Computed values

DD-RSH-CAM run on bixbyite scandia, potassium replacing scandium, substitutional site 8a, coordination number 6 with O ligands, mean bond length at the site 2.12 Å (remark: a charge may not be stable) finished: zero-phonon line (ZPL) for electron capture at q = -1 = 5.10 eV, Franck-Condon shift dFC for capture of an electron by a center of charge -1 = 1.43 eV, mean energy of the phonons coupled to electron capture by a center of charge -1 = 60 meV, lower-bound estimate of the Huang–Rhys parameter S for electron trapping in charge state -1 = 24.0, classical electron capture barrier for charge state -1 = 2.35 eV, PL peak position for radiative electron capture by the -1 charge state = 3.67 eV
rev-vdW-DF2 run on gaseous Ag3(C5HF6N2)3 in the saturated vapor over solid Ag3(C5HF6N2)3 (C5HF6N2 has SMILES FC(F)(F)c1cc(C(F)(F)F)[n-]n1), molecular crystal, sp. gr. P-1, Z_prim = 2, one ordered configuration of the disordered crystal (remark: this method missed its lab check on differences between like compounds; melting and decomposition are ignored; this method overstates metal-organics' vapor pressures, on average over tenfold; a very soft mode may overstate the entropy and pressure; this functional's sublimation energies depend on the pseudopotentials) finished: equilibrium mole fraction at the temperature corresponding to a vapor pressure of 1 mmHg = 1
r2SCAN + T-matrix and Boltzmann transport run on 4H-silicon carbide (#186), nitrogen interstitial, polytype 4H, defect charge -1, defect conc. 1E20/cm3, excl. free-carrier scattering, directional avg. (remark: this method missed its lab check on dopants that give free carriers; the defect's scattering is probably a little low) finished: lattice contribution to the thermal conductivity at 200 K = 314 W/(m·K), lattice contribution to the thermal conductivity at 400 K = 139 W/(m·K), lattice contribution to the thermal conductivity at 600 K = 95.3 W/(m·K)
LC-ωPBE-D3(BJ)/SMD//B3LYP-D4 run on aqueous cleavage of the Si-O bond of Si(OH)3-OGe(OH)3 (a cluster model of SiGe's oxide) by HF with HCl, 3 additional explicit water molecules, 1 M preassociated etchant, associative pathway (remark: this method missed its lab check) finished: Gibbs free energy of the reactant complex relative to the separated reactants at 25 °C = 9.9 kJ/mol, G_rel of the 1st TS (forming Si–F bond, 25 °C, zero at separated reactants) = 59.6 kJ/mol, free energy of intermediate 1 (adduct) at 25 °C with respect to the separated reactants = 27.6 kJ/mol, TS2 free energy referenced to the free reactants (H-transfer step, T = 25 °C) = 29.8 kJ/mol, second-intermediate free energy referenced to the free reactants (adduct, 25 °C) = 14.7 kJ/mol, free energy at 25 °C of the third activated complex (cleavage of the Si-O bond) with the separated reactants taken as zero = 25.3 kJ/mol
DFT (r2SCAN) run on Ti2CN (I41/amd), B trapped at a vacancy of C, B next to 6 Ti finished: partial charge on boron from Bader analysis = -1.62 e, QTAIM atomic basin volume of B = 12.5 Å^3
HSE06 ΔSCF run on SiO2 on the polar faces of GaN, Ga atom (bonded to 3 N at 1.92 to 1.94 Å and 1 O at 2.01 Å; bonded to the added O; 0.8 Å into the GaN from the interface at the Ga face (0001) of GaN) at a Ga dangling bond (backed by three N) with added OH (charge 0; 0.4 Å into the amorphous SiO2 from the interface at the Ga face (0001) of GaN) in a stack (remark: atoms' shifts narrowly missed their lab check; one small model of the interface) finished: Ga 2p chemical shift relative to the same atom in the absence of the defect = 1.11 eV
HSE06 on r2SCAN geometries run on a-Ga-Zn-O (cation ratio Ga:Zn = 1:5), O atom (bonded to 1 Ga and 3 Zn; 3.49 Å from the defect) at an O vacancy (charge 0; the missing O was bonded to 1 Ga and 2 Zn; nearest metals Zn at 1.6 Å, Zn at 1.6 Å, Ga at 2.4 Å, Zn at 2.7 Å and Zn at 2.8 Å) (remark: such values missed their lab check; a learned potential made the glass; the sign means little, as η is near 1) finished: ¹⁷O quadrupolar coupling constant C_Q = 3.38 MHz
HSE06 on r2SCAN geometries run on amorphous In-Zn oxide (In:Zn = 1:1), Zn atom (bonded to 4 O; 3.97 Å from the defect) at an O vacancy holding one H (charge -1; as H on metal; the missing O was bonded to 1 In and 2 Zn; nearest metals Zn at 1.8 Å, In at 2.4 Å, Zn at 2.4 Å, In at 3.4 Å and Zn at 3.7 Å) (remark: such values missed their lab check; a learned potential made the glass; it may ionize in a larger cell; metals trap two of the electrons, and in HSE06 such forms are almost never as stable as charge +1) finished: QCC C_Q for Zn-67 = -25.8 MHz